Simulation summary

Formula & Symmetry & System & Method & Remark & Result & measured \\
\hline
Fe$_4$Ni$_3$ & I4/mmm, #139 & - & r²SCAN, from the optical spectrum & - & intraband plasma energy ħω_p 6.86 eV & - \\
Ti$_5$Sn$_3$ & P6$_3$/mcm, #193 & (0001)-oriented surface & DFT-r2SCAN & - & work function 3.56 eV & - \\
stannite-type CuZn$_2$GaS$_4$ & - & (001)-oriented surface & r²SCAN+rVV10 & - & E$_{surf}$ 0.92 J m-2 & - \\
TmGaO3 & Pnma & - & HSEsol & - & crystallographic density D$_x$ 9.16 g/cc; energy relative to the most stable decomposition products 25 meV atom⁻¹ & - \\
Li$_4$Ni$_3$Ti$_3$Sb$_2$O$_{16}$ & C2/m, #12 & - & r²SCAN+U & - & cell volume per atom 10.8 Å³/atom & - \\
Th$_2$Au$_3$Al$_4$Si$_2$ & Cmmm, #65 & (111)-oriented surface & DFT-r2SCAN & - & work function 3.87 eV & - \\
HoPtSb & F-43m & - & r²SCAN+rVV10 & - & shear modulus G 57 GPa; Young's modulus (Y) 147 GPa & - \\
Sc$_4$SbTe$_4$ & C2/m, #12 & - & DFT-r2SCAN & - & formation energy per atom -1.37 eV atom⁻¹ & - \\
La$_2$IrO$_6$ & P2$_1$/c, #14 & - & DFT-HSE06 & - & calculated bandgap 2.00 eV & - \\
Ba$_2$YAg$_5$S$_6$ & C2/m, #12 & - & DFT-HSE06 & - & calculated smallest direct gap 2.44 eV & - \\
MgInGaTe$_4$ & I-4, #82 & - & DFT-HSE06 & - & calculated bandgap 2.21 eV & - \\
cubic SrSnO$_3$ & - & - & r²SCAN, harmonic & - & r2SCAN wavenumber of the highest optical mode at Γ excluding the non-analytical term 703 cm⁻¹; phonon ω$_{min}$ (r2SCAN, negative if imaginary, else 0) -169 cm⁻¹; lowest ω$_{opt}$(Γ) (r2SCAN, negative if imaginary) 84 cm⁻¹; highest phonon frequency calculated with r2SCAN 831 cm⁻¹; lowest phonon frequency at cell-doubling wave vectors from r2SCAN (negative values denote imaginary modes) -169 cm⁻¹; r²SCAN-calculated wavenumber of the octahedral tilting phonon (negative when imaginary) -169 cm⁻¹ & - \\
Bi$_2$GeO$_5$ & Cmc2$_1$, #36 & - & ensemble Monte Carlo (on r²SCAN's valleys corrected by HSE06) & - & mean electron velocity over the first 50 nm of travel (E = 100 kV/cm, T = 600 K) 0.10 10⁷ cm/s; electron drift velocity v$_d$ (E = 100 kV/cm, T = 600 K) 0.10 10⁷ cm/s & - \\
Pd$_2$Ga$_3$ & P-3m1, #164 & no spin & DFT-r2SCAN & - & formation energy per atom -0.54 eV atom⁻¹ & - \\
Sr$_2$SnO$_4$ & Pbam, #55 & - & DFT-r2SCAN & - & net magnetic moment μ 0.00 Bohr magnetons per atom & - \\
YPtIn$_4$ & Cmcm, #63 & - & DFT-r2SCAN & - & crystallographic density D$_x$ 8.93 g/cc; energy relative to the most stable decomposition products 39 meV atom⁻¹; cohesive energy per atom 3.83 eV atom⁻¹; Fermi-level density of states 0.23 per eV per atom & - \\
Pd2InAs & P21/c & (210) surface & DFT-r2SCAN & - & work function 4.49 eV & - \\
Ga$_7$Te$_{10}$ & R32, #155 & - & DFT-HSE06 & - & calculated bandgap 1.61 eV & - \\
Sc$_3$Te$_4$ & R3m, #160 & - & vdW-DF-cx & - & cell volume per atom 27.8 Å³/atom & - \\
Ba3In2O5Cl2 & I4/mmm & - & DFT-HSE06 & - & calculated bandgap 3.01 eV & - \\
PrLuO$_3$ & Pnma, #62 & - & r²SCANh & 4f levels left out & calculated bandgap 6.00 eV & - \\
Sc$_3$ReO & C2/m, #12 & (10-1)-oriented surface & DFT-r2SCAN & - & work function 2.91 eV & - \\
GdCdSn & P-62m, #189 & (10-10)-oriented surface & DFT-r2SCAN & - & E$_{surf}$ 0.85 J m-2 & - \\
In$_3$SnI$_5$ & P2$_1$2$_1$2$_1$, #19 & (011)-oriented surface & r²SCAN+rVV10 & - & E$_{surf}$ 0.20 J m-2 & - \\
Mg3MnTe4 & Pmm2 & - & DFT-r2SCAN & - & net magnetic moment μ 0.00 Bohr magnetons per atom & - \\
Ca$_2$Au$_7$Al$_3$ & P-6m2, #187 & - & DFT-r2SCAN & - & crystallographic density D$_x$ 10.69 g/cc; energy relative to the most stable decomposition products 132 meV atom⁻¹; cohesive energy per atom 3.75 eV atom⁻¹; Fermi-level density of states 0.43 per eV per atom & - \\
Ag4SiO4 & P42/n & (101) surface & DFT-r2SCAN & - & E$_{surf}$ 0.62 J m-2 & - \\
Sc$_2$O$_3$ & Ia-3, #206 & temperature: 300 & Boltzmann equation in PET-MAD, on a structure that the potential relaxed and DFT didn't & - & mean LTC at 300 K (phonon Boltzmann equation, machine-learned force field) 12.63 W m⁻¹ K⁻¹; lattice contribution to the thermal conductivity at 300 K, maximum over all directions (Boltzmann transport, machine-learnt potential) 12.63 W m⁻¹ K⁻¹; lowest principal lattice thermal conductivity (LTC) at 300 K from a phonon BTE calculation with a machine learning potential (MLP) 12.63 W m⁻¹ K⁻¹; max/min LTC anisotropy at 300 K (MLIP-BTE) 1.00; Tr(κ$_L$)/3 of the isotope-pure crystal at 300 K from the phonon Boltzmann equation with an ML interatomic potential 12.63 W m⁻¹ K⁻¹; average fractional linewidth Γ/ω at T = 300 K from the phonon BTE with an ML potential 1.30 % & thermal conductivity 16.5 W/(m K) (bixbyite, 303 K, undoped) \\
CsLaZnTe3 & Cmcm & - & phonons at Γ and the response to a field (r²SCAN+rVV10) & - & static relative permittivity supplied to AMSET 11.1; effective POP energy 16 meV & - \\
Sr2Pt3Si5 & Ibam & - & DFT-r2SCAN & - & cell volume per atom 18.1 Å³/atom & - \\
NiAs-type ScTe & - & gap: HSE06 & r²SCAN, with independent particles & - & layer thickness d (OD = 3, λ = 193 nm) 47 nm; film refractive index at 193 nm 1.99; film extinction coefficient at 193 nm 2.26 & - \\
Sb$_4$As$_3$ & R-3m, #166 & - & r²SCAN+rVV10, harmonic & - & RMS displacement of Sb along one axis at 298 K (r2SCAN+rVV10) 0.1101 Å & - \\